According to r2SCAN+rVV10, the band of the bend of CH bonded to two C and Hf (mixed with the Si-O stretch of OH bonded to Si; the 5th highest in wavenumber of 6 such; 5 modes per cell) at the reacting site after the step O-H* + HfCp2Cl2 → O-Hf(C5H5)2Cl* + HCl on α-cristobalite SiO2(101) with 4.9 single silanols per nm² (1.6 nm² cell) (remark: not checked against measurements; the product may have lower forms) has an absolute IR intensity A per cell (E-field perpendicular to the surface) of 89 km/mol.